Simulation summary

Task: estimate the PET-OMat-S (machine-learned potential) result for TlAl$_{3}$P$_{4}$ (P3m1).
Answer: lowest optical phonon frequency at Γ (imaginary shown as negative) 47.92 cm^-1